Q: What does HSE06 ΔSCF give for a Ga atom (bonded to 1 H at 1.65 Å and 3 O at 1.79 to 1.89 Å; bonded to the added H; 0.6 Å into the amorphous InGa3Zn2O8 from the interface) at an O vacancy with added 2 H (charge +2; 0.9 Å into the amorphous InGa3Zn2O8 from the interface) in a stack of amorphous InGa3Zn2O8 capped with amorphous Al2O3 (remark: atoms' shifts narrowly missed their lab check; one small model of the interface; includes a wider rearrangement of the stack)?
A: The Ga 2p CLS vs. mean BE inside defect-free a-InGa3Zn2O8 is 0.69 eV.

Q: What does LAK ΔSCF on r2SCAN geometries give for a Ga atom (neighbours O at 1.81, 1.82, 1.87 and 1.91 Å; nearest metal Zn at 3.08 Å; 2.39 Å from the defect) at interstitial H (charge +1; as a hydroxyl; nearest metals Ga at 2.4 Å, Zn at 2.5 Å, Ga at 2.9 Å, In at 3.0 Å and In at 3.0 Å) in amorphous In-Ga-Zn oxide (In:Ga:Zn = 1:3:2) (remark: not checked against measurements; a learned potential made the glass; without the cell's charged background, about 0.2 eV higher per unit of positive charge)?
A: The Ga 2p core-level binding energy shift relative to the Ga average in the defect-free film is 0.52 eV.

Task: estimate the HSE06 ΔSCF on r2SCAN geometries result for the H–F complex (H_i–F_i) in InGaZnO4 in P2/m, #10 (Ga and Zn ordered in rows, charge 0, atom: Ga with 5 O at 1.90 to 2.08 Å and 1 F at 1.93 Å, 1.9 Å from the defect) (remark: such values missed their lab check, which had only other elements).
Answer: binding-energy shift of the Ga 2p photoemission peak from its position in the defect-free material -0.05 eV

Task: estimate the r2SCAN ΔSCF result for a Ga atom (with a share of the trapped electrons; neighbours O at 1.86, 1.89 and 1.97 Å; nearest metal In at 2.77 Å; 1.41 Å from the defect) at an O vacancy holding one H (charge -1; as H on metal; the missing O was bonded to 1 In and 2 Ga; nearest metals Ga at 1.4 Å, In at 1.9 Å, Ga at 2.1 Å, In at 3.4 Å and Ga at 3.5 Å) in a-InGaZnO (In:Ga:Zn = 1:4:1) (remark: not checked against measurements; a learned potential made the glass; metals trap two of the electrons, and in HSE06 such forms are almost never as stable as charge +1; without the cell's charged background, about 0.2 eV higher per unit of positive charge).
Answer: Ga 2p core-level binding energy shift relative to the Ga average in the defect-free film -0.79 eV

Task: estimate the PBEsol ΔSCF on HSE06 geometries result for a Ga atom (bonded to 3 N at 1.94 to 2.09 Å and 1 Ga at 2.67 Å; 1.8 Å from the defect's centre; 0.7 Å into the GaN from the interface at the Ga face (0001) of GaN) at an N vacancy (charge -1; 1.4 Å into the GaN from the interface at the Ga face (0001) of GaN) in a stack of Si3N4/GaN (polar faces) (remark: atoms' shifts narrowly missed their lab check; one small model of the interface).
Answer: E_B(Ga 2p) − ⟨E_B⟩(Ga 2p inside defect-free GaN) -0.75 eV, initial-state part of ΔE_B(Ga 2p) w.r.t. the mean E_B of interior sites in GaN with the defect absent -0.33 eV and core-hole relaxation part of the Ga 2p chemical shift with respect to the mean line inside the defect-free GaN -0.42 eV

Q: What does HSE06 ΔSCF on r2SCAN geometries give for the H–B complex (H_i–B_Ga) in cubic GaAs (charge +1, atom: Ga with 1 H at 1.92 Å and 3 As at 2.39 to 2.40 Å, 1.9 Å from the defect) (remark: such values missed their lab check, which had only other elements; one k-point can split like atoms by about 0.3 eV)?
A: The binding-energy shift of the Ga 2p photoemission peak from its position in the defect-free material is 0.79 eV.

Task: estimate the LAK ΔSCF on r2SCAN geometries result for a Ga atom (neighbours O at 1.78, 1.84, 1.85 and 1.86 Å; nearest metal Zn at 2.81 Å) in a-InGaZnO (In:Ga:Zn = 2:1:2) (pristine structure from quench run 4) (remark: not checked against measurements; a learned potential made the glass).
Answer: Ga 2p core-level binding energy shift relative to the Ga average in the defect-free film -0.25 eV

Q: What does PBEsol ΔSCF on HSE06 geometries give for a Ga atom (bonded to 5 O at 1.91 to 2.12 Å; 1.0 Å into the amorphous In3GaZn2O8 from the interface) in a stack of amorphous Al2O3 on amorphous In3GaZn2O8 (remark: atoms' shifts narrowly missed their lab check; one small model of the interface)?
A: The Ga 2p BE shift (reference: mean peak position inside the amorphous In3GaZn2O8 film) is 0.35 eV, the Ga 2p binding energy shift without final-state screening, measured from the average line inside the amorphous In3GaZn2O8 is 0.24 eV and the final-state (relaxation) component of the Ga 2p chemical shift referenced to the mean peak position inside the amorphous In3GaZn2O8 is 0.11 eV.

Task: estimate the HSE06 ΔSCF on r2SCAN geometries result for the H–Ga complex (H_i–Ga_Hf) in HfZrO4 in Pc, #7 (polar orthorhombic phase, Hf and Zr in alternate (001) planes, charge 0, atom: Ga with 6 O at 1.95 to 2.07 Å, part of the defect) (remark: such values missed their lab check, which had only other elements).
Answer: Ga 2p binding energy minus that of gallium substituting for hafnium in charge state -1 0.17 eV

Task: estimate the r2SCAN ΔSCF result for a Ga atom (with a share of the trapped electrons; neighbours O at 2.02, 2.06 and 2.12 Å; nearest metal Ga at 2.85 Å; 3.99 Å from the defect) at interstitial H (charge -1; as a hydroxyl; nearest metals Zn at 2.4 Å, Ga at 2.5 Å, Zn at 2.6 Å, Ga at 2.7 Å and Zn at 2.7 Å) in a-InGaZnO (In:Ga:Zn = 1:2:1) (remark: not checked against measurements; a learned potential made the glass; it may ionize in a larger cell; metals trap two of the electrons, and in HSE06 such forms are almost never as stable as charge +1; without the cell's charged background, about 0.2 eV higher per unit of positive charge).
Answer: Ga 2p core-level binding energy shift relative to the Ga average in the defect-free film -1.01 eV

Task: estimate the r2SCAN ΔSCF result for a Ga atom (with a share of the trapped electrons; neighbours O at 1.85, 1.90, 2.04 and 2.31 Å; nearest metal Ga at 2.46 Å; 1.59 Å from the defect) at an O vacancy (charge 0; the missing O was bonded to 3 Ga; nearest metals Ga at 1.5 Å, Ga at 1.6 Å, Ga at 2.2 Å, Ga at 3.5 Å and Ga at 3.9 Å) in amorphous indium-gallium oxide (1:5 In:Ga) (remark: not checked against measurements; a learned potential made the glass).
Answer: Ga 2p core-level binding energy shift relative to the Ga average in the defect-free film -0.59 eV

Q: What does r2SCAN ΔSCF give for a Ga atom (neighbours O at 1.83, 1.84, 1.85 and 1.86 Å; nearest metal Ga at 3.05 Å; 2.5 Å from the defect) at interstitial H (charge +1; as a hydroxyl; nearest metals Ga at 2.3 Å, Ga at 2.4 Å, Ga at 2.5 Å, Ga at 2.5 Å and Ga at 3.1 Å) in amorphous gallium-zinc oxide (5:1 Ga:Zn) (remark: not checked against measurements; a learned potential made the glass; without the cell's charged background, about 0.2 eV higher per unit of positive charge)?
A: The Ga 2p core-level binding energy shift relative to the Ga average in the defect-free film is 0.36 eV.